DFT results

[linear response in PBEsol] Ra₂AgO₄ (I4/mmm): total EPC strength = 0.21
[DFT-PBE] NaMnSb (P4/nmm): volume = 24.1 A^3/atom